DFT results

aqueous-phase [Ga(C₄H₅NO₄)(H₂O)₃]+, octahedral, singlet, ligand bound by 1 amine N and 2 carboxyl O; ligand, in any protonation state: iminodiacetate / ωB97M-V/SMD//B3LYP-D4 with no outer waters / Ga partial atomic charge (IAO): 1.33 e / intrinsic atomic orbital charge on the iminodiacetate ligand: -1.04 e / average IAO charge per water ligand: 0.24 e / partial charge on the most positive H atom from intrinsic atomic orbital analysis: 0.454 e